DFT results

formula & space group & system & method & unpaired electrons (charge +1) & unpaired electrons (charge 0) & unpaired electrons (charge -1) \\
\hline
Mg3Te2Se & Cc, monoclinic & Al_Mg defect, Wyckoff position 4a (0.01, 0.24, 0.52) & r2SCAN+rVV10 with HSE06 band edges & 0.00 & 1 & 0.00 \\